{"formula": "Al4PSb2As", "sg": "Pmm2", "xc": "PBEsol", "density [g/cm³]": 3.757, "mean distance to the nearest neighbour [Å]": 2.488, "lattice constant a [Å]": 4.148, "lattice constant b [Å]": 8.296, "lattice constant c [Å]": 5.874, "mean distance from As to its 4 nearest neighbours [Å]": 2.501}
{"formula": "Hf2CN", "sg": "R-3m", "case": "Zr substituting for Hf (next to 6 C), under -0.5% of biaxial strain in the (0001) plane ({111} on the underlying cubic axes), 25% Zr", "xc": "LDA", "density of states within about 0.4 eV of the Fermi level [states/eV per atom]": 0.244}